Formula	Space group	Functional	Formation energy from the elements [eV/atom]
titanium orthosilicate	#31	MACE-MPA-0 (machine-learned potential)	-2.9
Pd₅CuSn₆	#164	PET-OMat-S (machine-learned potential)	-0.4
In2PN	P-4m2	PET-OMAD-S (machine-learned potential)	0.0
TiSi3O8	Fmm2	SevenNet-l3i5 (machine-learned potential)	-2.8